Computed values

According to r2SCAN+rVV10, the band of the antisymmetric C-H stretch of CH3 bonded to N (the highest in wavenumber of 3 such; one mode per cell) at the reacting site after the step Hf(NMe2)4 → Hf(NMe2)3* + NMe2* on AlN(10-10) (bare) (0.9 nm² per periodic cell) (remark: the product may have lower forms) has a harmonic wavenumber of 3107 cm-1, an anharmonic wavenumber (Morse estimate) of 2975 cm-1 and a harmonic wavenumber with D in place of H of 2300 cm-1. According to rev-vdW-DF2, the band of the antisymmetric deformation of CH3 bonded to N (the lower in wavenumber of 2 such; one mode per cell) at the reacting site before the step O-Hf(NEtMe)(OH)2* + H2O → O-Hf(OH)3* + HNEtMe (earlier: Hf(NEtMe)4 binds at O-H and loses NEtMe as HNEtMe, then H2O replaces the grafted group's NEtMe with OH, releasing HNEtMe (twice)) on α-cristobalite SiO2(101) surface with 4.9 single silanol groups per nm² (1.6 nm² per periodic cell) (remark: such values missed their lab check in r2SCAN+rVV10) has a harmonic wavenumber of 1417 cm-1. According to GGA-PBEsol, the band of the Si-H stretch of SiH3 bonded to O (the 3rd highest in wavenumber of 3 such; one mode per cell) at the reacting site before the step O-H* + O-SiH3* → (O)2SiH2* + H2 (earlier: SiH3(NiPr2) binds at O-H and loses NiPr2 as HNiPr2) on a-InGaZnO4 (6.9 OH/nm²) (1.2 nm² per periodic cell) (remark: such values missed their lab check in r2SCAN+rVV10; one small patch, and a learned potential made the glass) has a harmonic wavenumber of 2039 cm-1. According to r2SCAN+rVV10, the band of the bend of CH bonded to two C and Ru (mixed with the C-C stretch of CH bonded to two C and Ru; the 4th highest in wavenumber of 7 such; one mode per cell) at the reacting site after the step C5H5* → C5H4* + H* (earlier: Cp is adsorbed alone) on clean (0001) surface of ruthenium (1.0 nm² per periodic cell) (remark: such values missed their lab check in r2SCAN+rVV10; the product may have lower forms) has a harmonic wavenumber of 962 cm-1. According to r2SCAN+rVV10, the band of the C-C stretch of CH3 bonded to C (mixed with the wag of CH2 bonded to C and Si; one mode per cell) at the reacting site after the step N-H* + Si(nPr)(OMe)3 → N-Si(nPr)(OMe)2* + MeOH on β-Si3N4(0001) with 6.0 NH2 and 6.0 NH per nm² (1.5 nm² cell) (remark: such values missed their lab check in r2SCAN+rVV10; the product may have lower forms) has a harmonic wavenumber of 1045 cm-1 and a harmonic wavenumber with D in place of H of 862 cm-1. According to r2SCAN+rVV10, the band of the scissor of CH2 bonded to C and Zn (one mode per cell) at the reacting site after the step O-SiMe3* + ZnEt2 → O-ZnEt* + SiMe3Et (earlier: SiMe3(NMe2) binds at O-H and loses NMe2 as HNMe2) on hydroxylated α-Al2O3(0001) with a bridging OH density of 15.3 nm⁻² (1.4 nm² per periodic cell) (remark: such values missed their lab check in r2SCAN+rVV10; the product may have lower forms) has a harmonic wavenumber of 1447 cm-1. According to r2SCAN meta-GGA, a defect pair of sulfur substituting for oxygen and barium substituting for hafnium (S(O)–Ba(Hf)) in m-hafnium oxide (charge +4, at a 3-fold site of O, C1 symmetry, local vibrational mode: the 3rd highest of 3, mainly a stretch of O-S) (remark: its lab check passed, but had no case like this; may lie within the host's longitudinal optical band) has a harmonic wavenumber of 840 cm-1 and a harmonic wavenumber (³⁴S in place of ³²S at the defect's S) of 833 cm-1. According to HSE06 at r2SCAN's lattice, a defect pair of a hydrogen interstitial and silicon substituting for lanthanum (H(i)–Si(La)) in A-lanthanum oxide (charge 0, Cs symmetry, local vibrational mode: the 2nd highest of 7) has a harmonic wavenumber (70-site cell, one k-point) of 899 cm-1. At the GGA-PBEsol level, the band of the antisymmetric C-H stretch of CH3 bonded to N (one mode per cell) at the reacting site after the step Ge-H* + Hf(NEtMe)4 → Ge-NEtMe* + HfH(NEtMe)3 on hydrogen-terminated germanium (100)-(2×1) with one hydrogen atom at each end of every dimer (1.3 nm² per periodic cell) (remark: the product may have lower forms) shows a harmonic wavenumber of 3003 cm-1. According to GGA-PBEsol, the band of the bend of OH bonded to two Zr (the 3rd highest in wavenumber of 3 such; 3 modes per cell) at the reacting site before the step O-H* + MoO2Cl2 → O-MoO2Cl* + HCl on hydroxylated monoclinic ZrO2(001), with 7.5 bridging OH per nm² (1.1 nm² cell) (remark: such values missed their lab check in r2SCAN+rVV10; less sure, as it couples to atoms that were held) has a harmonic wavenumber (intensity-weighted mean) of 608 cm-1. According to GGA-PBEsol, the band of the C-C stretch of CH3 bonded to C (mixed with the rock of CH3 bonded to C; the higher in wavenumber of 2 such; 3 modes per cell) at the reacting site after the step Si-H* + Hf(NEtMe)4 → Si-Hf(NEtMe)3* + HNEtMe on Si(111) slab with a single H atom adsorbed on every top-layer atom (1.2 nm² per periodic cell) (remark: the product may have lower forms) has a harmonic wavenumber (intensity-weighted mean) of 1045 cm-1. According to RPBE at r2SCAN's lattice, a defect pair of oxygen substituting for carbon and boron substituting for silicon (O(C)–B(Si)) in 4H-silicon carbide (4H polytype, charge 0, Cs symmetry, local vibrational mode: the only one, mostly of atoms other than the defect's B and O, in a phonon gap) (remark: its lab check passed, but had no case like this) has a harmonic wavenumber of 711 cm-1. At the r2SCAN meta-GGA level, a defect pair of a carbon self-interstitial and germanium at a substitutional site (C(i)–Ge(C)) in diamond (carbon) (charge +1, C1 but nearly Cs symmetry, local vibrational mode: the 2nd highest of 3 found about its light atoms) shows a harmonic wavenumber of 1657 cm-1, a harmonic wavenumber (¹³C in place of ¹²C at the defect's C) of 1627 cm-1 and a harmonic wavenumber (¹³C in place of ¹²C at a C 1.35 Å from the defect's C) of 1639 cm-1. At the r2SCAN+rVV10 level, the band of the symmetric Al-O stretch of O bonded to three Al (mixed with the motion of the slab's own bonds; one mode per cell) at the reacting site after the step MoO2Cl2 → MoOCl2* + O* on bare Al(111) (1.1 nm² cell) (remark: such values missed their lab check in r2SCAN+rVV10; the product may have lower forms) shows a harmonic wavenumber of 495 cm-1. At the rev-vdW-DF2 level, the band of the skeletal bend at CH bonded to two C and Ru (mixed with the C-C stretch of CH bonded to two C and Ru; the highest in wavenumber of 3 such; one mode per cell) at the reacting site after the step Ru(EtCp)2 → C14H17Ru* + H* (Ru(EtCp)2 dissociates at a C-H bond of an ethyl's CH3) on Ir(111) with 0.25 ML of O in fcc hollows, (2×2) (1.0 nm² per periodic cell) (remark: such values missed their lab check in r2SCAN+rVV10; the product may have lower forms) shows a harmonic wavenumber of 885 cm-1. At the HSE06 at r2SCAN's lattice level, an oxygen interstitial (O(i)) in zinc-blende indium phosphide (F-43m) (charge 0, C1 but nearly Cs symmetry, local vibrational mode: the 3rd highest of 5 found about its light atoms, mostly of atoms other than the defect's O) (remark: the defect has a further local mode, which wasn't calculated; may lie within the host's longitudinal optical band) shows a harmonic wavenumber (64-site cell, one k-point) of 362 cm-1.